Calculated properties

According to DFT-r2SCAN, an O atom (bonded to 2 In and 1 Zn; 3.49 Å from the defect) at an O vacancy (charge +2; the missing O was bonded to 1 In, 1 Ga and 2 Zn; nearest metals In at 2.4 Å, Zn at 2.4 Å, Ga at 2.6 Å, Zn at 3.0 Å and Zn at 3.2 Å) in a-InGaZnO₄ (cooling rate 270 K/ps) (remark: not checked against measurements; a learned potential made the glass; without the cell's charged background, about 0.2 eV higher per unit of positive charge; with the core hole its sign may differ) has an initial-state O 1s core-level binding energy shift relative to the O average in the defect-free film of -0.09 eV and an O 1s binding energy shift without final-state effects, relative to the same atom in the absence of the defect of 0.29 eV.